DFT results

barium lanthanum copper oxide (BaLaCu₂O₆) (P4/mmm, no. 123); DFT-r2SCAN; ΔEf -1.90 eV/atom
O3-type NaVS₂; DFT-r2SCAN; ΔEf -1.33 eV/atom